crystal  space group  system  theory  remark  result  lab value
ordered CdSe₀.₂₅Te₀.₇₅  No. 8  (010) surface plane, t_film = 9.2 Å  DFT (PBEsol)  -  ionization potential (IP) 5.5 eV  -
gallium bismide  No. 129  -  PBE+D3(BJ)  -  N(E) within ~0.4 eV of EF 0.363 states/eV per atom  -
Al₁₁La₃  No. 12  substitutional Y on the La site (site 2 of 2), sublattice concentration 1/6  DFT (PBEsol)  -  substitutional energy 0.2 eV  -
ordered Hf₀.₅Zr₀.₅Se₂  No. 164  substitutional Br on the Se site (next to 3 Zr), +1.5% equibiaxial strain parallel to (0001), Br doping level 25%  hybrid DFT (HSE06)  doubtful: the moment doesn't fit the electron count, so bands are partly filled on this k-mesh  computed max. energy gap near EF 0.210 eV; computed energy of the lowest unoccupied state relative to the highest occupied state 0.000 eV; net μ_spin per cell 0.689 μB; maximum local spin moment 0.088 μB  -
ordered Ga₀.₆Al₀.₄As  No. 44  (100) surface plane, t_film = 8.1 Å  DFT-LDA  doubtful: it includes the strain energy of another functional's geometry  surface energy 0.9 J m⁻²  -
Cs2Y2Hg2Se5S  Amm2  -  DFT (r2SCAN)  -  volume 31 A^3/atom  -
wurtzite indium mononitride  -  (101̄0) surface plane, t_film = 9.2 Å  hybrid DFT (HSE06)  -  electron affinity χ 4.7 eV  InN (P63mc): electron affinity 5.8 eV (approximate)
GeSb₂Se₂Te₂  No. 160  substitutional Bi on the Sb site (site 2 of 2), sublattice concentration 1/8  AM05  doubtful: it includes the strain energy of another functional's geometry  substitutional energy -0.3 eV  -
inverse Heusler RuMn₂Si  -  neutral Ru antisite on the Si site, 32-atom host supercell  DFT (PBEsol)  doubtful  average outward displacement of the defect's nearest neighbors 0.059 angstrom; maximum change in position of a host atom 0.089 angstrom  -
tin(IV) oxide  No. 186  2D sheet, 3L  rev-vdW-DF2  doubtful  electron affinity χ 6.6 eV  SnO2 (P42/mnm): electron affinity 4.8 eV
ordered CuIn₀.₅Ga₀.₅O₂  No. 164  (112̄0) surface plane, t_film = 6.3 Å  DFT-LDA  -  ionization potential (IP) 5.3 eV  -
Pb₃NiP₄  No. 121  (100) surface plane, t_film = 5.9 Å  DFT (r2SCAN)  -  N(E) within ~0.2 eV of EF 0.646 states/eV per atom  -
Zr₂W₃Si₄  No. 12  -  MACE-MPA-0 (machine-learned potential)  -  volume 16 A^3/atom  -
RuPtGeSi  P21  -  DFT (PBE)  without LO-TO splitting  maximum zone-center phonon frequency (no LO-TO splitting) 333 cm^-1  -
ordered Mg₀.₅Hg₀.₅I₂  No. 11  -  MS2  -  hole effective mass (harmonic mean over directions) 0.660 m0  -
PdPtSi₂  No. 31  -  DFT (PBE)  -  N(E) within ~0.2 eV of EF 0.273 states/eV per atom  -